First-principles data

Si dangling bond back-bonded to two Si and one O near the HfO$_2$/Si(001) interface, 0.6 Å into the Si from interface 2, the lower (001) face of Si against HfO2, total charge 0, reaction: Si• + H2 → Si-H + H
functional: LC-ωPBE + transition-state theory with a kT/h prefactor
remark: one path at one site in one model; the released atom ends up bonded, not free; the same calculation in HSE06 missed its lab check
log₁₀ of the forward reaction rate (s⁻¹) including zero-point energy at 125 °C: 6.0
log₁₀ of the forward reaction rate (s⁻¹) including zero-point energy at 400 °C: 9.1
log10 k$_r$ (s⁻¹, ZPE-corrected, T = 125 °C): 6.7
log10 k$_r$ (s⁻¹, ZPE-corrected, T = 400 °C): 9.5

SiO$_2$/Si(001), Si dangling bond (backed by three Si, a model of the Pb1 centre) near the interface, 0.6 Å into the Si from interface 2, total charge 0, reaction: Si-H + HF → Si-F + H2
functional: RPBE + transition-state theory with a kT/h prefactor
remark: one path at one site in one model; not checked against measurements
log₁₀ of the forward reaction rate (s⁻¹) including zero-point energy at 125 °C: -3.1
log₁₀ of the forward reaction rate (s⁻¹) including zero-point energy at 400 °C: 3.7

Ga dangling bond back-bonded to three As atoms near the HfO$_2$/GaAs(110) interface, 1.0 Å into the GaAs from interface 2, the lower (110) face of GaAs against HfO2, total charge +1, reaction: Ga-H + H in a bond of the channel → bare Ga + H2
functional: HISS + transition-state theory with a kT/h prefactor
remark: one path at one site in one model; the bonds that change differ from those named; not checked against measurements
log₁₀ of the forward reaction rate (s⁻¹) including zero-point energy at 125 °C: -2.2
log₁₀ of the forward reaction rate (s⁻¹) including zero-point energy at 400 °C: 4.2
log10 k$_r$ (s⁻¹, ZPE-corrected, T = 125 °C): 3.3
log10 k$_r$ (s⁻¹, ZPE-corrected, T = 400 °C): 7.5

V_O near the a-HfO$_2$/a-In$_2$O$_3$ interface, 0.6 Å into the amorphous In2O3 from interface 1, total charge 0, reaction: the O vacancy + H2 → 2 H on its cations
functional: RPBE + transition-state theory with a kT/h prefactor
remark: one path at one site in one model; not checked against measurements
log₁₀ of the forward reaction rate (s⁻¹) including zero-point energy at 125 °C: -0.5
log₁₀ of the forward reaction rate (s⁻¹) including zero-point energy at 400 °C: 5.2
log10 k$_r$ (s⁻¹, ZPE-corrected, T = 125 °C): 4.6
log10 k$_r$ (s⁻¹, ZPE-corrected, T = 400 °C): 8.2

SiO$_2$ on pseudomorphic Si$_{0.75}$Ge$_{0.25}$(110) with the in-plane lattice constant of Si, Si dangling bond (backed by three Si, a centre of the Pb family) near the interface, 0.9 Å into the Si0.75Ge0.25 from interface 1, total charge +1, reaction: Si-H + H on an anion → bare Si + H2
functional: HISS + transition-state theory with a kT/h prefactor
remark: one path at one site in one model; the same calculation in HSE06 missed its lab check
log₁₀ of the forward reaction rate (s⁻¹) including zero-point energy at 125 °C: 3.1
log₁₀ of the forward reaction rate (s⁻¹) including zero-point energy at 400 °C: 7.3
log10 k$_r$ (s⁻¹, ZPE-corrected, T = 125 °C): 7.2
log10 k$_r$ (s⁻¹, ZPE-corrected, T = 400 °C): 9.8

N dangling bond (backed by two Si) near the interface of Si$_3$N$_4$ on Si(001), 1.6 Å into the amorphous Si3N4 from interface 1, total charge 0, reaction: N-H → bare N + H on a nearby anion
functional: HSE06 + transition-state theory with a kT/h prefactor
remark: one path at one site in one model; not checked against measurements
log₁₀ of the forward reaction rate (s⁻¹) including zero-point energy at 125 °C: -3.6
log₁₀ of the forward reaction rate (s⁻¹) including zero-point energy at 400 °C: 3.4
log10 k$_r$ (s⁻¹, ZPE-corrected, T = 125 °C): 10.8
log10 k$_r$ (s⁻¹, ZPE-corrected, T = 400 °C): 11.9

an O vacancy near the interface of amorphous HfO2 on amorphous InGaZn4O7, 2.7 Å into the amorphous InGaZn4O7 from interface 1, total charge +1, reaction: H in the O vacancy → the vacancy + H on a nearby anion
functional: r2SCAN + transition-state theory with a kT/h prefactor
remark: one path at one site in one model; the reactants have a lower arrangement; not checked against measurements
log₁₀ of the forward reaction rate (s⁻¹) including zero-point energy at 125 °C: -1.4
log₁₀ of the forward reaction rate (s⁻¹) including zero-point energy at 400 °C: 4.7

O vacancy near the interface of HfO$_2$/SiO$_2$ on the (001) surface of Si, 1.1 Å into the amorphous SiO2 from interface 1, the upper (001) face of Si against SiO2, total charge 0, reaction: Si-Si + HF → Si-F + H-Si
functional: RPBE + transition-state theory with a kT/h prefactor
remark: one path at one site in one model; may include a change elsewhere in the stack; not checked against measurements
log₁₀ of the forward reaction rate (s⁻¹) including zero-point energy at 125 °C: 0.3
log₁₀ of the forward reaction rate (s⁻¹) including zero-point energy at 400 °C: 5.7
log10 k$_r$ (s⁻¹, ZPE-corrected, T = 125 °C): -20.6
log10 k$_r$ (s⁻¹, ZPE-corrected, T = 400 °C): -6.7